Calculated properties

Q: What does HSE06 give for a random solid solution of Ca₀.₇₆₂Sr₂.₂₃₈SnO in #221?
A: The calculated E_g is 0.21 eV.